Simulation summary

According to GGA-PBE, CaPbTi2O6 (I4mm) has a heat of formation of -2.73 eV per atom. At the PW91 level, Na2LiS3 (Amm2) (remark: doubtful: it includes the strain energy of another functional's geometry) shows a heat of formation of -0.86 eV per atom. According to MACE-MPA-0 (machine-learned potential), MgZnGeO4 (I212121) has a heat of formation of -2.08 eV per atom. At the revTPSS level, Hf2ZrVO8 (Pmm2) (remark: doubtful: it includes the strain energy of another functional's geometry) shows a heat of formation of -3.11 eV per atom.